Simulation summary

According to r²SCAN+SOC, YZrIr2Al (No. 119) (uniaxial strain ∥ [001]: -1.2%) has an electronic density of states near the Fermi level (within about 0.2 eV) of 0.682 states/eV per atom, a strain energy of 1.230 meV/atom and a uniaxial stress σ (positive in tension) of -1.632 GPa.
According to DFT (r2SCAN), Hf2AgCu (No. 99) has an electronic density of states near the Fermi level (within about 0.2 eV) of 0.519 states/eV per atom, an avg. Fermi velocity vF of 4.696 10⁵ m/s, a Drude plasma energy ħω_p averaged over directions of 4.431 eV, an intraband plasma energy for polarisation parallel to the basal plane of 4.716 eV, a Drude plasma energy ħω_p along the c axis of 3.796 eV and a ρ0λ averaged over transport directions of 13.31 10⁻¹⁶ Ω m².